Simulation summary

Ac5Te7 (C2/m), (11-1) surface; r²SCAN+rVV10; surface energy per unit area: 0.67 J/m2
Al4YCa (F-43m, #216), (110) face; DFT-r2SCAN; surface energy per unit area: 1.18 J/m2
PtTe (P42/m), (110) surface; r²SCAN+rVV10; surface energy per unit area: 0.96 J/m2
BaLa2ZnS5 (I4/mcm), (102) surface; DFT-r2SCAN; surface energy per unit area: 0.62 J/m2
Pd5CaGe2 (Immm, #71), (121) face; DFT-r2SCAN; surface energy per unit area: 1.17 J/m2
TiZn3Hg8Te12 (P1, #1), (011) face; r²SCAN+rVV10; surface energy per unit area: 0.30 J/m2
SnAg7Ba8Te8F8 (F222, #22), (101) face; r²SCAN+rVV10; surface energy per unit area: 0.54 J/m2
Sc4PSe3 (Cmmm), (010) surface; DFT-r2SCAN; surface energy per unit area: 0.62 J/m2
AuPd2Te6 (P-31m, #162), (0001) face; r²SCAN+rVV10; surface energy per unit area: 0.39 J/m2
AuZr3S (Cmcm, #63), (131) face; r²SCAN+rVV10; surface energy per unit area: 1.69 J/m2
CsNdZnTe3 (Cmcm), (041) surface; DFT-r2SCAN; surface energy per unit area: 0.28 J/m2
Ta2Se (P4/nmm, #129), (001) face; optB86b-vdW; surface energy per unit area: 0.27 J/m2
Ti2CaO5 (Pbam, #55), (111) face; DFT-r2SCAN; surface energy per unit area: 1.08 J/m2
HfAgRbTe3 (P2_1/m, #11), (10-2) face; r²SCAN+rVV10; surface energy per unit area: 0.40 J/m2
Al2MgO4 spinel, (110) face; DFT-r2SCAN; surface energy per unit area: 2.06 J/m2; vs experiment: Al2MgO4 (spinel, Fd-3m): mean surface energy 1.8 J/m² (surface enthalpy, derived indirectly, oxide melt solution calorimetry)
Cu2GaTe3 (Imm2), (100) surface; DFT-r2SCAN; surface energy per unit area: 0.42 J/m2
MgSn2O5 (Cmcm), (100) surface; DFT-r2SCAN; surface energy per unit area: 0.98 J/m2
Cr3CN (Cmcm), (131) surface; DFT-r2SCAN; surface energy per unit area: 1.99 J/m2
Nb8SnTi7Sb8O48 (P1, #1), (011) face; DFT-r2SCAN; surface energy per unit area: 0.93 J/m2
SnBa2Te3 (C2/c, #15), (100) face; r²SCAN+rVV10 (remark: perhaps lowered by a distortion); surface energy per unit area: 0.42 J/m2
Pt3Pa (P6_3/mmc, #194), (10-12) face; DFT-r2SCAN; surface energy per unit area: 1.69 J/m2
CdSbP (Pna2_1, #33), (100) face; r²SCAN+rVV10; surface energy per unit area: 0.54 J/m2
C15 Co2Zr, (111) face; DFT-r2SCAN; surface energy per unit area: 2.43 J/m2
B20 BeAu, (110) face; DFT-r2SCAN; surface energy per unit area: 1.33 J/m2
Bi2LuO4Cl (P4/mmm, #123), (001) face; DFT-r2SCAN (remark: may be polar); surface energy per unit area: 1.06 J/m2
Zn8Ni4Mg (I4/mmm, #139), (101) face, no spin; DFT-r2SCAN; surface energy per unit area: 1.49 J/m2
Al8In3CrSb12 (P1, #1), (1-32) face; r²SCAN+rVV10; surface energy per unit area: 0.69 J/m2
Ga5Sr (P6/mmm, #191), (10-10) face; r²SCAN+rVV10; surface energy per unit area: 0.69 J/m2
WTl6O12 (R-3, #148), (01-12) face; r²SCAN+rVV10; surface energy per unit area: 0.90 J/m2
Nb2Ta3Ti (Cmmm, #65), (110) face; DFT-r2SCAN; surface energy per unit area: 2.33 J/m2
CuBiOTe (P4/nmm, #129), (201) face; DFT-r2SCAN; surface energy per unit area: 0.39 J/m2
Al8In3FeSb12 (P1, #1), (1-10) face; r²SCAN+rVV10; surface energy per unit area: 0.75 J/m2